PET-OMat-S (machine-learned potential) gives Sn3PbS3Se in Pmmm (remark: doubtful: the cell and its end members may not have kept one structure) an excess enthalpy over a mechanical mixture of Pmmm Pb₄S₃Se and Pmmm Sn₄S₃Se of 0.471 meV atom⁻¹.

r²SCAN predicts that delafossite ScCuO2 in R-3m (-2.4% uniaxial strain along [1-100]) has a lowest optical-branch frequency at the BZ center (negative for an imaginary mode) of 137.6 cm^-1, a one-third of the trace of the high-frequency dielectric tensor of 5.552 and a mean long-wavelength refractive index of 2.356.

SCAN predicts that C₆MoSi₄Ti in #25 has a near-Fermi-level density of states (DOS, window half-width ≈ 0.4 eV) of 0.224 states/eV per atom.

GGA-PBEsol predicts that SrZrAsPO8 in Cm (remark: doubtful: the cell and its end members may not have kept one structure) has an excess enthalpy over a mechanical mixture of C2/m SrZrP₂O₈ and C2/m SrZrAs₂O₈ of 3.529 meV atom⁻¹.

LAK predicts that AlGePt₂Sr in #119 has a near-Fermi-level density of states (DOS, window half-width ≈ 0.2 eV) of 0.438 states/eV per atom.

HSE predicts that NaLiZrSe3 in C2/m (+0.8% biaxial strain in the (001) plane) has a lattice parameter a of 6.915 Å, a b of 11.77 Å, a lattice constant c of 7.037 Å, a density of 4.374 g/cc, an avg. NN distance rNN of 2.741 Å and a smallest first-neighbour distance of selenium of 2.692 Å.

GGA-PBEsol gives Si₂W₂Zr in #127 a stiffness matrix element C33 of 278.5 GPa, a stiffness matrix element C44 of 101.8 GPa, a VRH Poisson's ratio of 0.364, a polycrystalline longitudinal sound velocity of 5.113 km/s, a shear sound speed (polycrystalline) of 2.365 km/s and a Debye temperature from elastic constants of 318.4 K.

r²SCAN predicts that F₈MgY₂ in #12 (ε = +3% along [010], all other strain components zero) has a strain energy of 7.583 meV atom⁻¹ and a stress along the uniaxial loading direction (positive for tension) of 6.061 GPa.

r²SCAN predicts that TiPtNi2 in Cmcm has a lattice parameter a of 5.278 Å, a b of 9.039 Å, a lattice constant c of 4.248 Å, a density of 11.81 g/cc and an avg. NN distance rNN of 2.541 Å.

optB88-vdW predicts that Al₄Co₆NbTa in #139 has a near-Fermi-level density of states (DOS, window half-width ≈ 0.4 eV) of 0.598 states/eV per atom and an excess enthalpy over a mechanical mixture of P4/mmm NbCo₃Al₂ and P4/mmm TaCo₃Al₂ of -0.118 meV atom⁻¹.

In the lab, unstrained O4ScV (I41/amd) shows a density of 3600 kg/m³. r²SCAN gives scheelite O₄ScV ((110)-plane biaxial strain: +1%) a lattice constant c of 10.73 Å, a density of 4.217 g/cc, an avg. NN distance rNN of 1.802 Å, a smallest first-neighbour distance of vanadium of 1.718 Å, a d_max from V to its first coordination shell of 1.738 Å and a relative change in the (110) interplanar spacing of -1.204 %.

HSE gives Hf₂NbSb in #123 an average volume per atom of 20.6 Å^3/atom.

r2SCAN+D3(BJ) predicts that HfSe₆SnZr in #149 ((0001)-plane biaxial strain: -1%) has an average volume per atom of 25.7 Å^3/atom.

GGA-PBEsol predicts that Cs2GeF4Br2 in I4/mmm (remark: doubtful) has a hole effective mass mh* harmonically averaged over directions of 3.303 m₀.

PET-MAD-S 1.6 (machine-learned potential) gives Be₄Mg₂S₃Se₃ in #156 a stiffness matrix element C44 of 26.98 GPa, a VRH Poisson's ratio of 0.275, a polycrystalline longitudinal sound velocity of 6.142 km/s, a shear sound speed (polycrystalline) of 3.420 km/s and a Debye temperature from elastic constants of 428.5 K.

GGA-PBEsol predicts that Ba4As9P3 in P1 has an E_form of -0.63 eV atom⁻¹.

MACE-MPA-0 (machine-learned potential) predicts that LaRh2Si2C in I4/mmm (remark: without LO-TO splitting) has an ω_max(Γ) of 923 cm^-1.

HSE gives AgO₄ScSn in #82 a computed band gap of 3.08 eV.

HSE predicts that Ag₃AsSe₄ in #215 has a computed band gap of 0.00 eV.

SevenNet-l3i5 (machine-learned potential) predicts that AlC₂Ga₃O₂ in #42 has an E_form of -0.76 eV atom⁻¹.

HSE gives CaPZn in #12 (uniaxial strain ε = +1% along [010]) a computed band gap of 1.18 eV.

GGA-PBEsol predicts that AgMg₄Ti in #123 (remark: doubtful) has a basal-plane ρe-ph at 300 K of 15.41 μΩ·cm, a c-axis ρe-ph at 300 K of 52.09 μΩ·cm, an electron-phonon coupling constant λ of 0.321 and an electron mean free path at 300 K of 8.645 nm.

GGA-PBEsol predicts that CuInSc in #194 has an E_form of -0.36 eV atom⁻¹.

GGA-PBEsol gives K2PoI6 in I4/m a computed lowest direct bandgap of 1.878 eV.